BN (F-43m), vacancy of B next to interstitial H, charge 0, spin 1, about C3v symmetry, nucleus: B with 4 N at 1.56 Å, 2.89 Å from the atom with the most spin, mean of 3 alike / r2SCAN on HSE06 geometries / quadrupole coupling eQVzz/h of ¹¹B -0.01 MHz / net spin on the atom (in its Voronoi cell) -0.002 electrons